AMSET (on r2SCAN's bands) run on wurtz-stannite Cu2ZnSiS4 finished: electron drift mobility in the PV cell = 265.7 cm²/Vs, μ_p in the cell = 31.7 cm²/Vs
AMSET (on r2SCAN's bands) run on rhombohedral ordered CdSe0.2S0.8 in R3m, No. 160 finished: electron drift mobility in the PV cell = 310.0 cm²/Vs, μ_p in the cell = 32.4 cm²/Vs
AMSET (on r2SCAN's bands) run on orthorhombic Cs2AgNbS4 in Fddd, No. 70 finished: electron drift mobility in the PV cell = 0.9 cm²/Vs, μ_p in the cell = 1.6 cm²/Vs
AMSET (on r2SCAN's bands) run on Zn3BeTe4 in P-43m finished: electron drift mobility in the PV cell = 167.3 cm²/Vs, μ_p in the cell = 91.4 cm²/Vs